DFT (LDA) gives Ga1 In3 Te4 (I422, #97) a highest zone-centre vibration of the computed cell of 188.7 cm⁻¹.

DFT (PBE) predicts that silver chloride (F-43m, #216) has a highest zone-centre vibration of the computed cell of 186.9 cm⁻¹.

PET-OMAD-S+D3(BJ) (machine-learned potential) gives Al1 O8 Sc1 Ta1 V1 (I-4, #82) a highest zone-centre vibration of the computed cell of 808.6 cm⁻¹.

RPBE predicts that La1 O6 P1 Pb2 (Fm-3m, #225) has a highest zone-centre vibration of the computed cell of 744.6 cm⁻¹.

PET-MAD-S 1.6 (machine-learned potential) gives Ag1 Al8 Au1 Cu2 (C222, #21) a highest zone-centre vibration of the computed cell of 312.3 cm⁻¹.

PET-OMat-S (machine-learned potential) predicts that chalcopyrite cadmium tin phosphide (I-42d, #122) has a highest zone-centre vibration of the computed cell of 328.9 cm⁻¹.

MACE-MPA-0 (machine-learned potential) gives Hf1 O6 Sr2 Zr1 (I4/m, #87) a highest zone-centre vibration of the computed cell of 775.0 cm⁻¹.

CHGNet 0.3.0 (machine-learned potential) gives Al1 Ga1 In2 P4 (P-42m, #111) a highest zone-centre vibration of the computed cell of 273.4 cm⁻¹ and an energy of mixing from In3GaP4 and Al3GaP4 in the P-43m structure of -11.01 meV/atom.

vdW-DF-cx predicts that CuAgBr2 (P-4m2) has a highest zone-centre vibration of the computed cell of 172.0 cm⁻¹.

DFT (PBEsol) gives Al2 Bi1 Lu1 O6 (R3, #146) a highest zone-centre vibration of the computed cell of 714.4 cm⁻¹ and an energy of mixing from BiAlO3 and LuAlO3 in the R3c structure of 24.01 meV/atom.

DFT (PBE) predicts that zinc-blende gallium nitride (F-43m, #216) has a highest zone-centre vibration of the computed cell of 645.8 cm⁻¹.

SevenNet-0 (machine-learned potential) gives N1 P1 Ta1 Ti1 (I-4m2, #119) a highest zone-centre vibration of the computed cell of 537.4 cm⁻¹.